compound  symmetry  system  theory  remark  result
stibnite (diantimony trisulfide)  -  Co_{Sb} center, on the 4c site with 5 S neighbours at a mean 2.70 Å  HSE06  this charge state isn't settled  distance from the Co atom to its nearest neighbour, S (charge +5) 2.25 Å; displacement of the Co atom from the lattice site (charge +5) 0.78 Å; distance from the Co atom to its nearest neighbour, S (charge -1) 2.35 Å; displacement of the Co atom from the lattice site (charge -1) 0.45 Å; distance from the Co atom to its nearest neighbour, S (charge -3) 2.36 Å; displacement of the Co atom from the lattice site (charge -3) 0.24 Å
clean (100) facet of ZrN  -  ordered monolayer of the carboxylic acid C19H38O2 (R-COOH → RCOO* + ½ H2, R = octadecyl), 4.77 molecules per nm², 1 per cell  rev-vdW-DF2  not checked against measurements  reaction energy per molecule (from the uncoated surface and the gas, negative if favourable) -4.32 eV; reaction energy per area (from the uncoated surface and the gas, negative if favourable) -20.6 eV/nm²; work function of the uncoated surface 2.73 eV
cubic aluminium arsenide  -  Cr_{Al} center, net spin 3 μB at charge 0 and 4 μB at charge -1  DD-r²SCAN  from an extrapolated curve; such barriers missed their lab check, and real ones can be far lower  classical capture barrier from the configuration-coordinate curves (hole capture at charge -1) 1.30 eV
wurtzite gallium mononitride  -  Moᵢ center, charge +2, spin 1, about Cs symmetry, nucleus: N with 4 Ga at 1.99 to 2.06 Å and 1 Mo at 2.25 Å, 2.25 Å from the atom with the most spin, mean of 2 alike  HSE06  -  principal ¹⁴N hyperfine value (smallest in size) 0.16 MHz; principal ¹⁴N hyperfine value (middle in size) 0.57 MHz; principal ¹⁴N hyperfine value (largest in size) 4.22 MHz; core-polarization part of the isotropic ¹⁴N hyperfine coupling -1.17 MHz
melt-quenched amorphous InGaZnO₄ (quench rate 3 K/ps)  -  O atom (of a hydroxyl; neighbours Ga at 1.88 Å (which has 4 O), In at 2.18 Å (6 O); H at 0.997 Å; 1.0 Å from the defect) at interstitial H (charge +1; as a hydroxyl; nearest metals Ga at 2.3 Å, In at 2.5 Å, In at 2.8 Å, In at 3.1 Å and Zn at 3.2 Å)  r²SCAN with a full core hole  such values missed their lab check; a learned potential made the glass  shift of the onset of the O K-edge absorption (relative to the same atom without the defect) 1.60 eV; shift of the centroid of the O K-edge absorption (relative to the same atom without the defect) 1.21 eV
dissociation NH₃* → NH₂* + H* on the Mo(110) surface precovered with 1.1 toluene molecules per nm²  -  1.75 nm² cell  optB88-vdW//rev-vdW-DF2  the same calculation in rev-vdW-DF2 missed its lab check on clean surfaces' barriers  activation barrier from the adsorbed reactant 0.73 eV; reverse activation barrier from the separately adsorbed products 1.66 eV
Cd-doped GaAlAs₂ (P-4m2, 6.25% of Ga sites substituted, 6.8×10²⁰ cm⁻³)  -  ordered alloy, periodic array of neutral dopants, at the undoped r2SCAN lattice  r2SCAN  not checked against measurements  change from spin-orbit coupling in the Fermi level's depth in the band (undoped host with as many holes in rigid bands) 0.087 eV
bare (100) face of MgO  -  surface Mg atom (bonded to 5 O, and to F of the adsorbate; level with the adsorbate-free surface's top heavy atom) beside intact adsorbed XeF2, coverage 0.71 per nm²  PBEsol ΔSCF on r²SCAN+rVV10 geometries  its lab check passed, but had no case like this; its calibration, in a metal, may not carry over; at best metastable, as a reacted form is lower  core-level Mg 2p3/2 binding energy (from the vacuum level of the adsorbate-free surface, calibrated to one measured line) 53.55 eV
α-PdCl₂(110) slab  -  reaction Pd* + PEt3(g) → Pd(PEt3)* at a top Pd atom (originally bonded to 4 Cl), 1.55 nm² cell  r²SCAN+rVV10  not checked against measurements  reaction energy of the ligand's uptake -1.68 eV
the fourth transition state in the aqueous cleavage of the Ge-O bond of Ge(OH)3-OSiH3 (a cluster model of SiGe's oxide) by water  -  4 further explicit waters, in pure water, associative path; at this point: Ge-O breaks  B3LYP-D4/C-PCM  -  Ge-O distance (bond to the leaving group) 2.418 Å; magnitude of the imaginary frequency 69 cm-1
gaseous Mg(NH2)(NHtBu)  -  name: amido(tert-butylamido)magnesium  G0W0@ωB97X-D3(BJ)//ωB97X-D3(BJ)  not checked against measurements  binding energy of occupied level 2 (counted from the highest, with levels of like energy grouped) 8.7 eV; binding energy of occupied level 3 (counted from the highest, with levels of like energy grouped) 10.8 eV; binding energy of occupied level 4 (counted from the highest, with levels of like energy grouped) 11.9 eV; binding energy of occupied level 5 (counted from the highest, with levels of like energy grouped) 12.4 eV; binding energy of occupied level 6 (counted from the highest, with levels of like energy grouped) 13.0 eV; binding energy of occupied level 7 (counted from the highest, with levels of like energy grouped) 13.1 eV
gaseous GeH(NMe2)2  -  name: bis(dimethylamido)hydridogermanium  binary-encounter-Bethe (BEB) theory on G0W0 levels//ωB97X-D3(BJ)  not checked against measurements  total electron-impact ionization cross section at 8 eV 0.162 Å²; total electron-impact ionization cross section at 10 eV 0.873 Å²; total electron-impact ionization cross section at 12 eV 1.84 Å²; total electron-impact ionization cross section at 15 eV 3.98 Å²; total electron-impact ionization cross section at 20 eV 8.78 Å²; total electron-impact ionization cross section at 30 eV 15.6 Å²
gas-phase reaction Sb(N(CH₃)₂)3 + AlH₃ → SbH(N(CH₃)₂)2 + AlH₂(N(CH₃)₂)  -  -  ωB97X-D3(BJ)  -  Sb-N distance (reacting bond in the first reactant) 2.01 Å; Sb-N Mayer bond order (reacting bond in the first reactant) 0.89; Hirshfeld charge on the Sb in the first reactant 0.45 e; Al-H distance (reacting bond in the second reactant) 1.59 Å; Al-H Mayer bond order (reacting bond in the second reactant) 0.95; Hirshfeld charge on the Al in the second reactant 0.49 e
monoclinic hafnium(IV) oxide  P2₁/c  Pd_{Hf} center, charge +1, spin 1/2, about C1 symmetry, nucleus: Pd with 6 O at 1.94 to 2.11 Å, part of the defect, 2.01 Å from the atom with the most spin  DD-PBE0 on HSE06 geometries  -  net spin on the atom (in its Voronoi cell) 0.057 electrons
the reaction CHC(O)CHCC* → CHCCHCC* + O* on Al/Ru-terminated RuAl(110)  -  -  harmonic transition-state theory on optB88-vdW//rev-vdW-DF2  the same calculation in rev-vdW-DF2 missed its lab check on barriers  log10 of the forward rate constant in s⁻¹ (200 °C) 6.8; log10 of the forward rate constant in s⁻¹ (300 °C) 7.9; log10 of the forward rate constant in s⁻¹ (400 °C) 8.8; log10 of the backward rate constant in s⁻¹ (300 °C, per site at unit coverages) -1.1
a shorted capacitor of tetragonal (P4mm) BaTiO3 (001) between VN(001) electrodes  -  16 cation planes thick, ending in TiO2 below and BaO above, rock-salt VN strained to fit the film, abrupt single-domain model, polarized toward the top interface, at the interface that the polarization points away from  r²SCAN+rVV10  not checked against measurements  distance from the film's outermost cations to the electrode's first plane 2.21 Å; buckling of the electrode's first plane 0.26 Å; Bader charge of the nearer half of the electrode 1.04 e/nm²; mean Bader charge of the film's outermost O -1.26 e; greatest height of the film's O beyond its outermost cations 0.17 Å
a-In–Ga–Zn–O with cation ratio In:Ga:Zn = 1:3:2  -  Ga atom (neighbours O at 1.85, 1.87 and 1.87 Å; H at 1.61 Å; nearest metal Zn at 2.87 Å; 1.61 Å from the defect) at an O vacancy holding one H (charge +1; as H on metal; the missing O was bonded to 2 Ga and 2 Zn; nearest metals Zn at 1.7 Å, Ga at 1.9 Å, Ga at 2.3 Å, Zn at 2.4 Å and Ga at 3.4 Å)  LAK ΔSCF on r²SCAN geometries  not checked against measurements; a learned potential made the glass; without the cell's charged background, about 0.2 eV higher per unit of positive charge  core-level Ga 2p binding-energy shift (relative to its element's mean in the defect-free film) 0.22 eV
protonolysis reaction WBr₅(g) + H₂O₂(g) → W(OOH)Br₄(g) + HBr(g)  -  -  PBE0-D3(BJ)//ωB97X-D3(BJ)  the same calculation in ωB97M-V missed its lab check on activation energies; strong spin-orbit coupling is left out  activation enthalpy at 298 K (from separated reactants, doublet path) 12.2 kJ/mol
IrAl  Pm-3m  Fe migration by the vacancy mechanism, on Ir's site, paired with a vacancy of Ir  PBEsol on r²SCAN geometries  not checked against measurements; may not be converged with the cell's size  solute-vacancy binding energy (positive if they attract) -0.09 eV
amorphous Ga-Zn oxide (Ga:Zn = 1:1)  -  Ga atom (neighbours O at 1.84, 1.85, 1.85 and 1.89 Å; nearest metal Zn at 3.19 Å; 4.93 Å from the defect) at an O vacancy holding one H (charge 0; as H on metal; the missing O was bonded to 1 Ga and 3 Zn; nearest metals Zn at 1.8 Å, Zn at 1.9 Å, Ga at 1.9 Å, Ga at 2.9 Å and Zn at 3.0 Å)  LAK on r²SCAN geometries  a learned potential made the glass; it may ionize in a larger cell; this form is never the stable one in HSE06  net s spin on the atom (in its PAW sphere) 0.008 electrons; net p spin on the atom (in its PAW sphere) 0.004 electrons; net d spin on the atom (in its PAW sphere) 0.001 electrons
a-In–Ga–Zn–O with cation ratio In:Ga:Zn = 3:2:1  -  O atom (bonded to 1 In and 2 Ga at 1.80 to 2.17 Å), defect-free, quenched sample 7  r²SCAN with semicore states  such values missed their lab check; a learned potential made the glass  quadrupole coupling C_Q of ¹⁷O 4.28 MHz
amorphous In-Ga-Zn oxide (In:Ga:Zn = 3:1:1)  -  O atom (bonded to 2 In and 2 Zn; 3.54 Å from the defect) at an O vacancy holding one H (charge -1; as H on metal; the missing O was bonded to 2 In and 2 Zn; nearest metals Zn at 1.7 Å, In at 1.9 Å, Zn at 2.2 Å, In at 2.4 Å and Zn at 3.3 Å)  HSE06 on r²SCAN geometries  such values missed their lab check; a learned potential made the glass; it may ionize in a larger cell; metals trap two of the electrons, and in HSE06 such forms are almost never as stable as charge +1; the sign means little, as η is near 1  quadrupole coupling C_Q of ¹⁷O -3.06 MHz
reaction Ti(N(CH3)2)2Cl2* + Si* → Ti(N(CH3)2)2Cl* + SiCl* on Si/Ti-terminated Ti5Si3(0001)  -  -  r²SCAN+rVV10//rev-vdW-DF2  the same calculation in rev-vdW-DF2 missed its lab check; run without spin, with rev-vdW-DF2's change with spin added; the program warned about an electronic state; the barrier may be far too high, as the path may not begin at the reactant's lowest pose; only an estimate, as no saddle converged  activation barrier from the separately adsorbed reactants 1.11 eV
rutile-structured TiO₂ with Ti-site co-substitution of 1 In and 1 Ta per 16-f.u. supercell  -  lowest arrangement found, stress-free, space group Cm, the ideal rutile cell's axes a ≤ b  PBEsol on r²SCAN+rVV10 geometries  this method missed its lab check; the rutile cell can't hold a distortion that may lower it  optical permittivity along a 6.97; optical permittivity along b 6.97; optical permittivity along c 8.25
polar orthorhombic ZrO₂ (space group Pca2₁)  -  (011) film at 0% biaxial strain, lowest unconstrained path found for polarization reversal in 32 formula units  r2SCAN  not checked against measurements  switching barrier 41.6 meV per formula unit
H-covered Ge(110)  -  reaction GaCH3(g) + H* → GaH(CH3)* (insertion in a surface bond) at a surface Ge atom, 1.36 nm² cell  RPBE//r²SCAN+rVV10  not checked against measurements  activation barrier (from the adsorbed state) 0.42 eV; transition-state energy (relative to the separated reactants) 0.53 eV; reverse barrier 1.33 eV; overall barrier (largest rise from any state to a later one) 0.53 eV
zircon-type hafnium(IV) silicate  -  Hᵢ-B_{Si} complex, charge -1, spin 1/2, about C1 symmetry, nucleus: Si with 4 O at 1.65 to 1.69 Å, 2.49 Å from the atom with the most spin  HSE06  this charge is never the stable one  net spin on the atom (in its Voronoi cell) 0.148 electrons; net s spin on the atom (in its PAW sphere) 0.012 electrons; net p spin on the atom (in its PAW sphere) 0.036 electrons; net d spin on the atom (in its PAW sphere) 0.025 electrons
Si₀.₅Ge₀.₅(100) (2×1), H-capped on every dimer atom, with 19.6 nm⁻² of extra O added  -  recoil ejection of SiO from the surface, kick along the outward normal to the group SiO as a whole with ligands that it shared with its neighbours, which has 2 Si-O, 1 Si-Ge and 1 O-Si bonds to the surface and whose Si lies 4.75 Å below the highest atom, 1.22 nm² cell at 0 K  r2SCAN  Bader's method divides the host's own bonds unreliably  Bader charge of the kicked Si (before the kick) 2.46 e; mean Bader charge of the Ge bonded to it (before the kick) -0.10 e; mean Bader charge of the Si bonded to it (before the kick) 3.08 e
S-doped 4H-SiC (P6₃mc, 1.3×10²¹ cm⁻³, 2.78% of Si sites substituted)  -  periodic array of neutral dopants, site beside 4 C (hexagonal), at the undoped r2SCAN lattice, site symmetry m, no spin-orbit coupling  TASK on r²SCAN geometries  not checked against measurements; another form is close in energy, and other methods may prefer it  mean energy of the S s level in the conduction band (above the valence band edge) 2.98 eV; bottom of the S s level in the conduction band (above the valence band edge) 2.51 eV; top of the S s level in the conduction band (above the valence band edge) 3.25 eV; filling of the S s level in the conduction band 0.0 %; share on S of the S s level in the conduction band 30 %
interstitial H near the interface of orthorhombic Hf0.5Zr0.5O2(100) on amorphous SiO2  -  6.2 Å into the orthorhombic Hf0.5Zr0.5O2 from interface 2, bonded to 1 O at charge +1, bonded to 1 Hf + 1 Zr at charge -1  HSE06  one site in one model; the H stays a proton, with its electrons on the stack's own atoms; its depth differs with its charge; this method missed its lab check  effective correlation energy U (charge 0) -2.80 eV
HfZrO4  Pc  C on O's site next to La on Zr's site, an ordered alloy, in its lowest form at each charge  HSE06  not checked against measurements  change in formation energy at a hydrostatic volume change of -1.5% (charge -1, Fermi level at the valence band top) 337 meV; change in formation energy at a hydrostatic volume change of +1.5% (charge -1, Fermi level at the valence band top) -317 meV; change in formation energy at -2% biaxial strain in the (001) plane (charge -1, Fermi level at the valence band top) 404 meV; change in formation energy at +2% biaxial strain in the (001) plane (charge -1, Fermi level at the valence band top) -350 meV; change in formation energy at -1% strain under uniaxial stress along [100] (charge -1, Fermi level at the valence band top) 92 meV; change in formation energy at +1% strain under uniaxial stress along [100] (charge -1, Fermi level at the valence band top) -86 meV
a 2-atom Fe cluster on monolayer h-BN  -  lowest heaped or upright form  r²SCAN+rVV10  -  shortest Fe-Fe distance within the cluster 2.11 Å; shortest distance to a surface N atom 2.31 Å; net Bader charge on the cluster 0.20 e; net Hirshfeld spin moment on the cluster 6.0 μB; adhesion energy against the free cluster frozen in this shape (positive if bound) 0.68 eV